{"formula": "Mn2 Ni7 Y3", "sg": "C2/m, No. 12", "case": "Re at the Mn position, site fraction 1/6", "xc": "HSE06", "remark": "doubtful: it includes the strain energy of another functional's geometry", "substitution energy [eV]": 1.18}
{"formula": "inverse perovskite Ti3InN", "case": "Si at the Ti position, site fraction 1/24", "xc": "r2SCAN", "substitution energy [eV]": 2.58}
{"formula": "B2 Ni5 Y1", "sg": "Immm, No. 71", "case": "Zr at the Y position, site fraction 1/4", "xc": "LDA", "remark": "doubtful: it includes the strain energy of another functional's geometry", "substitution energy [eV]": -0.07}
{"formula": "Ni3 Si8 Ti1", "sg": "R-3m, No. 166", "case": "Pd at the Ni position (site 2 of 2), site fraction 1/12", "xc": "r²SCAN+rVV10", "substitution energy [eV]": 0.89}
{"formula": "As2 Ge2 Te5", "sg": "P-3m1, No. 164", "case": "W at the As position, site fraction 1/8", "xc": "HSE06", "remark": "doubtful: it includes the strain energy of another functional's geometry", "substitution energy [eV]": 0.62}
{"formula": "Ni1 Pd3", "sg": "C2/m, No. 12", "case": "Fe at the Ni position, site fraction 1/8", "xc": "PET-OMat-S (machine-learned potential)", "substitution energy [eV]": -0.59}
{"formula": "Hf3 O8 Sn1", "sg": "P2, No. 3", "case": "vanadium at the Hf position (site 1 of 3), site fraction 1/6", "xc": "r2SCAN", "remark": "doubtful", "substitution energy [eV]": 4.01}
{"formula": "As3 Cd1 Cs1 Zn3", "sg": "Pmm2, No. 25", "case": "Hg at the Zn position (site 2 of 3), site fraction 1/12", "xc": "r2SCAN", "substitution energy [eV]": 0.83}
{"formula": "SrMg9Y2", "sg": "C2/m", "case": "Pb substituting for Mg (site 2 of 3), 1 in 27", "xc": "optPBE-vdW", "remark": "doubtful: it includes the strain energy of another functional's geometry", "substitution energy [eV]": -0.62}
{"formula": "LiSr2SiO4F", "sg": "P21/m", "case": "Ga substituting for Si, 1 in 4", "xc": "PET-OMat-S (machine-learned potential)", "substitution energy [eV]": 5.50}
{"formula": "Zr3Ti3NiSb2", "sg": "P31m", "case": "Ag substituting for Ti, 1 in 9", "xc": "HSE06", "substitution energy [eV]": 0.72}
{"formula": "Nb6Mo5Ge", "sg": "C2/m", "case": "Ta substituting for Mo (site 3 of 3), 1 in 10", "xc": "HSE06", "substitution energy [eV]": 0.33}
{"formula": "Cd2 Mn1 O6 Sb1", "sg": "C2/m, No. 12", "case": "Cu at the Cd position, site fraction 1/8", "xc": "r2SCAN", "remark": "not the ground state; doubtful", "substitution energy [eV]": 2.15}
{"formula": "MgLaSn", "sg": "P63/mmc", "case": "In substituting for Mg, 1 in 12", "xc": "SevenNet-0 (machine-learned potential)", "substitution energy [eV]": -0.04}
{"formula": "Sc3Te4", "sg": "Pbam", "case": "I substituting for Te (4-fold site), 1 in 16", "xc": "HSE06", "substitution energy [eV]": 0.53}
{"formula": "TaMo3Se6Te2", "sg": "P3m1", "case": "Sc substituting for Mo (site 2 of 3), 1 in 9", "xc": "r²SCAN+rVV10", "substitution energy [eV]": -0.98}
{"formula": "As1 In3 P1 Sb1", "sg": "P-4m2, No. 115", "case": "Ge at the In position (next to 2 As and 2 P), site fraction 1/12", "xc": "LDA", "remark": "doubtful", "substitution energy [eV]": 0.93}
{"formula": "Cu1 Hf5 Sb3", "sg": "P6_3/mcm, No. 193", "case": "Si at the Sb position, site fraction 1/12", "xc": "HSE06", "substitution energy [eV]": -0.12}
{"formula": "Hf3 Te2", "sg": "I4/mmm, No. 139", "case": "Na at the Hf position (13-fold site), site fraction 1/15", "xc": "HSE06+D3(BJ)", "substitution energy [eV]": 1.77}
{"formula": "zinc-blende InSb", "sg": "F-43m", "case": "Bi substituting for Sb, 1 in 16", "xc": "r2SCAN", "substitution energy [eV]": 0.34}
{"formula": "B2 PdAl", "sg": "Pm-3m, No. 221", "case": "Ge at the Pd position, site fraction 1/16", "xc": "r²SCAN+D3(BJ)-ATM+SOC", "remark": "doubtful", "substitution energy [eV]": 2.55}
{"formula": "Cu7 Pd1", "sg": "Fm-3m, No. 225", "case": "Ag at the Pd position, site fraction 1/4", "xc": "LDA", "remark": "doubtful: it includes the strain energy of another functional's geometry", "substitution energy [eV]": 0.91}
{"formula": "Y5Si3", "sg": "P63/mcm", "case": "Ti substituting for Y (15-fold site), 1 in 20", "xc": "r2SCAN", "substitution energy [eV]": 1.39}
{"formula": "Sc7P3", "sg": "P63mc", "case": "W substituting for Sc (site 1 of 3), 1 in 28", "xc": "PBEsol", "substitution energy [eV]": 0.82}
{"formula": "Al4 C5 Zr2", "sg": "R-3m, No. 166", "case": "Ru at the Zr position, site fraction 1/8", "xc": "HSE06", "remark": "doubtful: it includes the strain energy of another functional's geometry", "substitution energy [eV]": 4.33}
{"formula": "1T-tantalum(IV) sulfide", "sg": "P-3m1, No. 164", "case": "Sb at the Ta position, site fraction 1/9", "xc": "HSE06+D3(BJ)", "substitution energy [eV]": 2.90}
{"formula": "Au1 Bi1 In1 Ni3", "sg": "P3m1, No. 156", "case": "Cd at the In position, site fraction 1/6", "xc": "PBEsol", "substitution energy [eV]": 0.24}
{"formula": "Cu2 Ru1 Y4 Zn1", "sg": "R-3m, No. 166", "case": "Cd at the Cu position, site fraction 1/8", "xc": "optB88-vdW", "remark": "doubtful: it includes the strain energy of another functional's geometry", "substitution energy [eV]": 0.03}
{"formula": "Y2Mo2O7 pyrochlore", "case": "Sr at the Y position, site fraction 1/8", "xc": "PBEsol", "substitution energy [eV]": 1.06}
{"formula": "InGa6As7", "sg": "Imm2", "case": "Sb substituting for As (site 4 of 4), 1 in 14", "xc": "PBEsol", "substitution energy [eV]": 0.51}
{"formula": "Al1 Bi1 Pt2 Zr2", "sg": "Fdd2, No. 43", "case": "Co at the Pt position, site fraction 1/8", "xc": "HSE06", "remark": "doubtful: it includes the strain energy of another functional's geometry", "substitution energy [eV]": 2.94}
{"formula": "MAX-phase Ti2AlN", "case": "Nb at the Ti position, site fraction 1/16", "xc": "PET-MAD-S 1.6 (machine-learned potential)", "substitution energy [eV]": 0.87}